Crystal; Symmetry; System; Theory; Average volume per atom [Å³/atom]
NiRh₃Ca₂; R3̄m; -2% [11̄00] uniaxial strain; PET-OMat-S (machine-learned potential); 17.2
SrCa2Cu; P4mm; -; LDA; 30.8
GaAuS₂; I4̄2d; -; rev-vdW-DF2; 21.6
Co₂CsP₂; I4/mmm; +1.6% [001] uniaxial strain; HSE06; 19.5
Co₄Mn₃Ge; I4/mmm; biaxial ε_∥ = -0.8%, (100) plane; r2SCAN; 11.4
IrPd7; Fm-3m; -; optB86b-vdW; 14.8
AlPO3Se; P1; -; r2SCAN+rVV10; 17.5
Ga₃In₂N₄Sb; R3m; -; BEEF-vdW; 17.3
CaRhNiGe2; I-4m2; -; PBEsol; 16.8
GaZnZr₄; I422; -; r2SCAN+SOC; 20.1
ZnCd₂O₃; Cc; -; PBEsol; 14.5
Al₂NP; Pmn2₁; under 3 GPa; PBEsol+D3; 14.2